Computed values

a 4-atom Ru cluster on monolayer MoTe2, lowest heaped or upright form; r2SCAN+rVV10; r_min(Ru-Ru) within the cluster 2.41 Å; shortest adsorbate–Te(surface) distance 2.49 Å; net atomic charge summed over the cluster, Bader method -0.24 e; Hirshfeld-partitioned net spin moment on the supported cluster 1.5 Bohr magnetons; cluster–substrate binding energy excluding the relaxation of the detached cluster (positive = bound) 5.25 eV